When orthorhombic OsTi₃ [Immm] is calculated with PET-OMat-S (machine-learned potential), the bulk modulus is 150 GPa.

We ran DFT (PBEsol) on triclinic OSSb₂Se [P1] and found that its bulk modulus is 26 GPa.

When LaNiGa5 [P4/mmm] is calculated with HSE03, the bulk modulus is 78 GPa.

We ran HSE06 hybrid DFT on cubic Ba₄Cu [Pm-3m] and found that its bulk modulus is 12 GPa.